First-principles data

At the HSE06 level, trigonal Au2Zn3 (P-3m1) shows a density of states within about 0.4 eV of the Fermi energy of 0.308 states/eV per atom.

According to r2SCAN, neutral gallium on the antimony site (site 5 of 5) in rhombohedral Ga2Al5As2Sb5 (R3m) (pure-element reservoirs, 42-atom supercell) has a formation enthalpy of 1.67 eV.

At the HSE06 level, monoclinic CdAl4SbP3Se (Pm) shows a ΔHf of -0.59 eV/atom.

According to vdW-DF-C09, a neutral sulfur interstitial in rhombohedral HgZn2S2Se (R3m) (calculated in a cell of 24 atoms) has a calculated width of the largest electronic gap close to EF of 0.597 eV and a calculated gap between the highest occupied and lowest unoccupied levels of 0.000 eV.

At the r²SCAN+rVV10 level, monoclinic Ga3Al2As3Sb2 (Cm) shows a ΔHf of -0.37 eV/atom.

At the WC level, a substitutional rubidium impurity at the potassium site in tetragonal KCuO (I4/mmm) (1 out of 12) shows a substitutional energy of 0.10 eV.

According to SevenNet-l3i5 (machine-learned potential), the neutral gallium vacancy (4-fold site) in tetragonal La2Rh4ZnGa3 (P-4m2) (pure-element reservoirs, 30-atom supercell) has a formation enthalpy of 1.66 eV.

According to LDA, the (010) surface of RbKSe5 (Cm) (8.4 Å film) has an electron affinity (EA) of 3.27 eV.

At the HSE06 level, monoclinic Cu2HgGeS3Te (Cm) shows a calculated lowest direct bandgap of 0.908 eV and a reciprocal of the direction-averaged inverse hole effective mass of 0.398 m₀.

At the HISS level, a neutral O vacancy (next to 1 Cr and 2 Sc) in Sc2IrCrO8 (Cmmm) (24-atom cell) shows a M_tot per cell of 8 Bohr magnetons and a highest spin moment of any atom of 1.803 Bohr magnetons.

At the rMS-RPBEl level, a (001)-oriented surface of monoclinic PtCu3Zn (C2/m) (16.5 Å thick) shows a work function of 4.03 eV.

At the PET-OMAD-S (machine-learned potential) level, a (11-20)-oriented surface of rhombohedral SrAl (R-3m) (4.5 Å thick) shows a surface formation energy of 0.65 J/m^2.